Computed values

r²SCAN+U+rVV10 run on Sn₄Cu₃SrO₁₂ (Im-3) finished: bulk modulus B = 204 GPa
DFT-r2SCAN run on W₅Ta₆Ti (Immm) finished: bulk modulus B = 238 GPa